DFT results

| Formula | System | Theory | Quadrupole coupling eQVzz/h of ⁶⁷Zn [MHz] | Field-gradient asymmetry η | Net spin on the atom (in its Voronoi cell) [electrons] | Net s spin on the atom (in its PAW sphere) [electrons] | Net p spin on the atom (in its PAW sphere) [electrons] | Net d spin on the atom (in its PAW sphere) [electrons] |
|---|---|---|---|---|---|---|---|---|
| ZnO | point defect Mn_Zn, charge 0, spin 5/2, about C3v symmetry, nucleus: Zn with 4 O at 1.97 to 1.98 Å, 3.23 Å from the atom with the most spin, mean of 9 alike | hybrid DFT (HSE06) | 2.08 | 0.50 | 0.004 | 0.001 | 0.001 | 0.002 |